First-principles data

## Fe(CO)5 adsorbed on hydroxylated α-Al2O3(0001) with 15.3 × 10¹⁴ bridging OH per cm², non-dissociative adsorption, θ = 0.73 nm⁻²
HSE06-D3//r²SCAN+rVV10 results
remark: not checked against measurements
adsorption energy (negative if bound): -0.73 eV

## gallium phosphide, complex formed by a hydrogen interstitial defect and a cadmium dopant on a gallium site (H_i–Cd_Ga), charge 0, C3v symmetry, local vibrational mode: the highest of 4, mainly a stretch of P-H
DFT (r2SCAN) results
fractional contribution of the defect's hydrogen atom to the kinetic energy of the mode: 0.98
fraction of the mode's kinetic energy on a P atom 1.40 Å from the defect's H atom: 0.02
angle of the mode eigenvector to a ⟨111⟩ axis at the defect's hydrogen atom: 0 °

## H–Si(110) (every top-layer Si singly H-terminated), reaction Si-H* + PCl3 → Si-Cl* + PHCl2, surface cell area 1.25 nm², p = 10 Pa
transition-state theory on r²SCAN+rVV10 results
remark: this method missed its lab check on sticking probabilities
Arrhenius activation energy for reaction from the adsorbed state (250 °C): 1.89 eV
log10 of the forward prefactor in s⁻¹ at 250 °C, with the adsorbed state as the initial state: 12.1
log10(k/s⁻¹) from the adsorbed state at 250 °C: -6.1
lg(k_rev/s⁻¹), T = 250 °C: -11.3
log10 γ (γ = reaction probability per collision) at 250 °C: -20.1

## amorphous phase of In-Ga-Zn-O with 3:1:2 cation stoichiometry, O atom (bonded to 3 In and 1 Zn at 2.01 to 2.34 Å), melt-quench model no. 1, without defects
r²SCAN with semicore states results
remark: such values missed their lab check; a learned potential made the glass
C_Q (e²qQ/h) of ¹⁷O: 2.98 MHz

## gas-phase dissociative electron attachment e⁻ + ScCl2(OEt) → ScCl2 + OEt⁻
B2GP-PLYP-D3(BJ)//ωB97X-D3(BJ) results
remark: not checked against measurements
0 K thermochemical limit for the reaction: 3.70 eV

## amorphous HfO2 with 6.7 OH per nm², reaction Hf(NMe2)4 → HfC8H24N4(H)* (in which the surface's O-H bond parts, with what it took from the surface in brackets; Hf(NMe2)4 = tetrakis(dimethylamido)hafnium) at a full inhibitor layer of trichloro(propyl)silane (bound by Si(nPr)Cl3 + H* → SiC3H7Cl2* + HCl; 2.5 per nm²), less one molecule per cell,, 1.19 nm² cell, gas at 10 Pa
transition-state theory on HSE06-D3(BJ)//r²SCAN+rVV10 results
remark: not checked against measurements; one patch of a glass that a learned potential made; with estimated vibrations
log10(k/s⁻¹) from the adsorbed state at 250 °C: 10.0

## α-PbO2 form of TiO2 co-doped on the Ti sublattice with 1 La and 1 V per 8 formula units, most stable of the configurations tested, unstressed
DFT (LDA) results
remark: the same calculation in r2SCAN+rVV10 missed its lab check; the rutile cell is partly reconstructed; the α-PbO2-type cell is partly reconstructed; these methods wrongly put other TiO2 phases below rutile; the α-PbO2-type cell's phonons weren't tested
total energy with respect to the rutile phase: -79.2 meV per formula unit

## sublimation Ga2(dmae)2Cl4(s) → Ga2(dmae)2Cl4(g), crystalline molecular solid, P21/c symmetry, primitive-cell Z = 2
rev-vdW-DF2 results
remark: this method missed its lab check on differences between like compounds
ΔZPVE (solid → vapor): -2.4 kJ/mol

## butanal adsorbed on bare TiN(100), coverage 0.86 per nm², intact
r²SCAN+rVV10 results
deformation energy of the substrate: 1.26 eV
energy cost of distorting the adsorbate from its free geometry to its adsorbed geometry: 2.61 eV
E_int between the deformed adsorbate and surface: -5.47 eV
ΔE_c,nl on adsorption (nonlocal dispersion term): -0.39 eV

## nitrogen substituting for oxygen in amorphous InGaZnO4 generated with a cooling rate of 270 K/ps, mean of the values at the individual sites
DFT (r2SCAN) results
remark: a learned potential made the glass; not checked against measurements, and a related check on crystals missed
(+/−) charge transition level above the VBM: 0.68 eV

## RhAl (Pm-3m), H migration by the interstitial mechanism, no tunneling
r²SCAN + harmonic transition-state theory results
remark: not checked against measurements
log10 of the diffusion coefficient in m²/s at 100 °C: -11.5
log10 of the diffusion coefficient in m²/s at 400 °C: -9.3
log10 of the diffusion coefficient in m²/s at 800 °C: -8.3
activation energy for diffusion from the Arrhenius slope at 400 °C: 0.36 eV
base-10 logarithm of the Arrhenius prefactor for diffusion in m²/s at 400 °C: -6.6

## InGaZnO4 (R3m) with Zr on 25% of the Ga sites (3.1×10²¹ cm⁻³), crystal with Ga and Zn in separate layers, periodic array of neutral dopants, at the undoped r2SCAN lattice, no spin-orbit coupling
LAK on r²SCAN geometries results
remark: not checked against measurements
average energy above the valence band maximum of the Zr d level in the conduction band: 5.20 eV
onset of the Zr d band within the conduction band, measured from the valence band top: 4.79 eV
upper edge of the Zr d level in the conduction band relative to the VBM: 5.70 eV
fractional occupation of the Zr d level in the conduction band: 0.0 %
fraction of the conduction-band Zr d level localized on Zr: 63 %

## gaseous WF, name: tungsten monofluoride
CCSD(T)//ωB97X-D3(BJ) results
remark: not checked against measurements
vertical electron affinity EA_v: 1.33 eV
AEA: 1.34 eV
VDE of the anion: 1.38 eV

## gas-phase dissociative ionization e⁻ + WCl5(OiPr) → WCl4(OiPr) + Cl⁺ + 2 e⁻
PBE0-D3(BJ)//ωB97X-D3(BJ) results
remark: not checked against measurements
0 K thermochemical limit for the reaction: 15.33 eV

## wurtzite AlN (P63mc), As on Al's site
hybrid DFT (HSE06) results
remark: a further charge may be stable
highest thermodynamically stable charge state: 2 e

## the gas-phase ligand exchange TiF4 + Zn(C2H5)2 → Ti(C2H5)F3 + Zn(C2H5)F
ωB97X-D3(BJ) results
r_Ti–C (new bond in product 1): 2.03 angstrom
Mayer bond order between the newly bonded Ti and C atoms in the first product: 1.10
Hirshfeld charge of Ti in the first product: 0.71 e
length of the newly formed Zn–F bond in the second product: 1.76 angstrom
Mayer bond order of the second product's new zinc–fluorine bond: 0.79
Hirshfeld partial charge q(Zn) in the second product: 0.56 e

## decomposition of adsorbed BN(C(CH3)(NCH3))(CH3) to adsorbed Me-amd and an adsorbed boron atom on Ir(111), Me-amd: N,N'-dimethylacetamidinate
RPBE//rev-vdW-DF2 results
energy barrier for the surface reaction from the adsorbed initial state: 1.78 eV

## gaseous TiCl4, 10 Pa in 100 Pa of N2
ωB97M-V//PBE0-D3(BJ) results
remark: not checked against measurements
equilibrium monomer fraction at 100 °C (log10, fraction of formula units): 0.0
equilibrium monomer fraction at 200 °C (log10, fraction of formula units): 0.0
equilibrium monomer fraction at 300 °C (log10, fraction of formula units): 0.0
equilibrium monomer fraction at 400 °C (log10, fraction of formula units): 0.0

## Cl-transfer step from adsorbed Al(CH3)3Cl to the Cu(111) surface, Al(CH3)3Cl* → Al(CH3)3* + Cl*
RPBE//rev-vdW-DF2 results
remark: this method puts whole depositions too far uphill
energy change of the surface reaction, each species adsorbed on its own: 0.09 eV

## 2H-MoS2 (P63/mmc), C on S's site next to Cl on S's site, 2H polytype, at the measured lattice, charge -1, C3v symmetry, local vibrational mode: the 2nd highest of 2
DFT (r2SCAN) results
Δω_harm (¹²C→¹³C at defect C): -21.0 cm⁻¹

## a-SiO2 with a surface OH coverage of 4.1 per nm², tris(acetylacetonato)ruthenium adsorbed on a full inhibitor layer of (dimethylamino)trimethylsilane (bound by SiMe3(NMe2) + H* → SiC3H9* + C2H7N; 2.8 per nm²), 1.45 nm² surface unit cell
transition-state theory on optB88-vdW//r²SCAN+rVV10 results
remark: not checked against measurements; crowded by its periodic images; one patch of a glass that a learned potential made; the slab has a lower form; with estimated vibrations
Arrhenius E_des for intact molecular desorption at 250 °C: 1.12 eV
log10 of the molecular desorption rate constant in s⁻¹ at 150 °C: 5.9
log10 of the molecular desorption rate constant in s⁻¹ at 250 °C: 8.5
log10 of the molecular desorption rate constant in s⁻¹ at 350 °C: 10.2

## the gas-phase dissociative ionization e⁻ + La(SMe)3 → La(SMe)2 + SMe⁺ + 2 e⁻
ωB97M-V//ωB97X-D3(BJ) results
remark: not checked against measurements
0 K thermochemical limit for the reaction: 13.10 eV

## amorphous indium zinc oxide with an atomic In:Zn ratio of 1:5, 11 O atoms (those within 4 Å of the defect) at interstitial H (charge -1; as H on metal; nearest metals Zn at 1.7 Å, Zn at 1.7 Å, In at 2.7 Å, In at 3.0 Å and Zn at 3.0 Å)
DFT (r2SCAN) results
remark: not checked against measurements; a learned potential made the glass; usually not the lowest form at this charge; without the cell's charged background, about 0.2 eV higher per unit of positive charge
initial-state ⟨E_B(defect) − E_B(no defect)⟩ for the O 1s level of the same atoms: -0.01 eV

## HfO2 in the polar orthorhombic Pca2_1 structure with La replacing 6.25% and Y replacing 6.25% of the cations, charge-balanced by vacancies on 3.12% of the O sites, zero stress, one Hf28La2Y2O62 SQS supercell, coherent switching path through the t-phase
DFT (r2SCAN) results
remark: not checked against measurements; includes an atom's hop to another site; the tetragonal structure is distorted
energy barrier to polarisation reversal, ΔE_b: 29.3 meV per formula unit
energy offset of the reversed-polarization state from the starting state, without dopant migration: 3.3 meV per formula unit
spontaneous polarization P_s (half the switched charge along c): 36.7 μC cm⁻²

## reaction Mo(PhEt)2* → Mo(cyclo[C(CHCH3)CHCHCHCHCH])(PhEt)* + H* on Mo(110) precovered with 9.1 O per nm², 1.75 nm² cell, PhEt: ethylbenzene
harmonic transition-state theory on rev-vdW-DF2 results
remark: this method missed its lab check on clean surfaces' barriers
log10(k_rev/s⁻¹) at 300 °C, per site at unit coverages: -7.1

## Sc-substituted polar orthorhombic ZrO2 with Sc on 6.25% of cation sites and 1.56% of the O sites vacant to compensate it, (111) film, biaxial strain ε = 0%, one quasi-random cation arrangement in a Zr30Sc2O63 cell
r²SCAN+rVV10 results
calculated density: 5.871 g cm⁻³
effective frequency of the polar lattice vibrations: 304 cm⁻¹

## SiH3N(C(CH3)(NCH3))(CH3) on CoSi2(111) with Si termination
detailed balance with unit sticking on r²SCAN+rVV10//rev-vdW-DF2 results
remark: the same calculation in rev-vdW-DF2 missed its lab check on binding energies
desorption rate constant at 200 °C, log10(k/s⁻¹): 6.7
desorption rate constant at 300 °C, log10(k/s⁻¹): 8.8
desorption rate constant at 400 °C, log10(k/s⁻¹): 10.3

## reaction WOF4(g) + 5 SiH2Cl2(g) → WSi2(s) + 2 SiF2(g) + SiO(g) + 10 HCl(g)
optB88-vdW//rev-vdW-DF2 results
remark: this method missed its lab check, putting depositions too far uphill
reaction energy without zero-point or thermal corrections: 8.65 eV
reaction free energy at 200 °C with each gas at 1 bar: 3.96 eV
reaction free energy at 300 °C with each gas at 1 bar: 3.04 eV
reaction free energy at 400 °C with each gas at 1 bar: 2.13 eV

## the Σ29 (423)[11-2] symmetric tilt grain boundary in CsCl-type NiAl
RPBE results
remark: not checked against measurements
grain boundary formation energy: 1.020 J/m^2

## Cu2O(100) (native Cu oxide model, 5.6 bridging OH/nm²) vs. a-HfO2 (6.7 OH/nm²), initial uptake of tetrakis(dimethylamido)hafnium after the inhibitor bis(dimethylamino)dimethylsilane (100 Pa; a layer with a one-molecule gap in each cell wherever it stays), partial pressure of the precursor: 10 Pa
transition-state theory on r²SCAN+rVV10 (no better than guessing on published processes) results
remark: this method missed its lab check on sticking probabilities; first steps on ideal surfaces, not a film's selectivity; one patch of a glass that a learned potential made; this approach missed its lab check on selectivity; uptake on HfO2 may be too high; uptake on oxidised Cu may be too high
orders of magnitude in uptake-rate ratio, oxidized Cu over HfO2, at 150 °C: 0.0
orders of magnitude in uptake-rate ratio, oxidized Cu over HfO2, at 250 °C: 0.0
orders of magnitude in uptake-rate ratio, oxidized Cu over HfO2, at 350 °C: 0.0

## non-crystalline Si3N4 with 4.3 surface NH2 and 4.3 surface NH per square nanometer, reaction [C2H2N3]* + Mo(CO)6 → [C2H2N3]Mo(CO)5* + CO at a full inhibitor layer of 1,2,4-triazole (bound by triazole + NH2* → C2H2N3* + NH3; 3.4 per nm²), less one molecule per cell,, 1.16 nm² surface unit cell
r²SCAN+rVV10 results
remark: one patch of a glass that a learned potential made; the slab has a lower form
transition-state Bader charge of the reacting N atom: -1.23 e
transition-state Bader charge of the reacting Mo atom: 1.44 e
transition-state Bader charge of the reacting C atom: 1.16 e

## bare Ru(0001) surface, reaction [C5H8N]* + Ru(EtCp)2 → EtCp* + [C5H8N]Ru(EtCp)* (Ru(EtCp)2 = bis(ethylcyclopentadienyl)ruthenium) at a full inhibitor layer of pentanenitrile (bound by BuCN → C5H8N* + ½ H2; 2.5 per nm²), 1.57 nm² surface unit cell
r²SCAN+rVV10 results
remark: not checked against measurements; from a constrained structure, not a true saddle
E_TS − E(separated reactants): 3.50 eV
energy barrier with respect to the adsorbed state: 4.45 eV